DFT results

Crystal, Symmetry, System, Method, Remark, Axial ⁹¹Zr hyperfine coupling b (A∥ = a + 2b) [MHz]
baddeleyite (zirconium(IV) oxide), -, "oxygen divacancy (V_O–V_O), charge +1, spin 1/2, on the O site with 4 Zr at a mean 2.21 Å and the O site with 3 Zr at a mean 2.09 Å, about C1 symmetry, nucleus: Zr with 7 O at 2.05 to 2.28 Å, 6.3 Å from the atom with the most spin", PBEsol on HSE06 geometries, "hardly checked against measurements for such a metal; the orbital term is left out, and may be large; the isotropic part lacks core polarization", -0.58
hafnium zirconate (HfZrO4), Pc, "Fe on the Hf site (Fe_Hf), polar orthorhombic phase, Hf and Zr in alternate (001) planes, charge 0, spin 3, about C1 symmetry, nucleus: Zr with 7 O at 2.02 to 2.29 Å, 3.69 Å from the atom with the most spin", DD-PBE0 on HSE06 geometries, "hardly checked against measurements for such a metal; a lower, rearranged state exists; the isotropic part lacks core polarization", -0.28